Computed values

Compound & Functional & Remark & Barrier to pass through the sheet from its deepest site [eV] \\
\hline
Ru single atom on pristine InSe monolayer, free-standing & r²SCAN+rVV10 & not checked against measurements; may not be converged & 3.07 \\
one Y atom on free-standing pristine monolayer GaS & RPBE on r²SCAN+rVV10 geometries & not checked against measurements; assumes that the spin changes freely; a lower state that displaces an atom of the sheet isn't counted & 1.58 \\
Ga/1T-SnS2 monolayer with one upper-face S monovacancy (one Ga atom, no substrate) & rev-vdW-DF2 on r²SCAN+rVV10 geometries & not checked against measurements & 1.97 \\
Mo adatom on freestanding pristine 1H-WSe2 monolayer, biaxially stretched by 6% & HSE06+rVV10 on r²SCAN+rVV10 geometries & not checked against measurements; may not be converged & 3.68 \\
one Mo atom on suspended single-layer 1T-PtS2 with a closest-spaced pair of V_S, one per face & RPBE on r²SCAN+rVV10 geometries & not checked against measurements; the empty opening is metastable; assumes that the spin changes freely; leaving the opening costs more; a lower state that displaces an atom of the sheet isn't counted & 1.12 \\
Ir adatom on freestanding pristine 1H-MoS2 monolayer, biaxially stretched by 4% & r²SCAN+rVV10 & not checked against measurements & 1.35 \\
lone palladium atom on a free-standing one-layer InSe membrane with one missing Se atom in the top face & RPBE on r²SCAN+rVV10 geometries & not checked against measurements & 2.18 \\
Ru single atom on defective free-standing 1H-WSe2 monolayer with one missing W atom & HSE06+rVV10 on r²SCAN+rVV10 geometries & not checked against measurements; the saddle is unconfirmed; leaving the opening costs more & 6.20 \\
lone magnesium atom on a free-standing one-layer GaSe membrane with one missing Se atom in the top face & rev-vdW-DF2 on r²SCAN+rVV10 geometries & not checked against measurements; leaving the opening costs more & 1.54 \\
one Ag atom on free-standing graphene with a trivacancy & RPBE on r²SCAN+rVV10 geometries & not checked against measurements; leaving the opening costs more & 0.36 \\
Pd adatom on free-standing 1H-MoS2 monolayer with a θ = 21.8° 5-7 tilt GB featuring S-S bonds & RPBE on r²SCAN+rVV10 geometries & not checked against measurements; assumes that the spin changes freely; leaving the opening costs more & 1.03 \\
Ga atom adsorbed on divacancy-defective free-standing graphene & RPBE on r²SCAN+rVV10 geometries & not checked against measurements; leaving the opening costs more & 1.98 \\